Task: estimate the rev-vdW-DF2 result for ZnIn3Te5 (space group P3m1, no. 156).
Answer: density 5.64 g/cm³, energy above competing phases 78 meV/atom and states at Fermi level 0.45 per eV per atom